Calculated properties

Within EAM (force field), FeCo2Pt (Pmm2) is found to have a volume of 11.6 Å³/atom.
Mg₂PBr (R3m) was studied in PET-OMat-S+D3(BJ) (machine-learned potential), where its formation energy equals -0.80 eV/atom.
Within GGA-PBEsol, NiPdSi₂ (Pmn2₁) is found to have a density of states within about 0.2 eV of the Fermi level of 0.290 states/eV per atom.
Within revPBE, a sheet of ordered GeS₀.₅Se₀.₅ (remark: doubtful: it relaxed to a cell whose proportions differ from the given one's by over 8%) is found to have a theoretical band gap of 1.78 eV.
ordered Mg₀.₄Zn₀.₆O (Cm) (+1.2% isotropic strain within the (001) plane) was studied in GGA-PBEsol, where its theoretical smallest direct gap equals 1.508 eV. Measurements on Mg0.4Zn0.6O (alloy, wurtzite, P63mc) find an optical gap of 4.35 eV (film, 298 K, direct-gap plot, excitonic edge, barrier layer, optical transmittance).
Within optB88-vdW, In₂Cu₉Au (P3m1) is found to have a density of states within about 0.4 eV of the Fermi level of 0.341 states/eV per atom.
PbGe2SnTe5 (P3m1) was studied in rev-vdW-DF2, where its volume equals 30.3 Å³/atom.
Within LDA, InSb₃SeTe₅ (Cm) is found to have a theoretical band gap of 0.00 eV.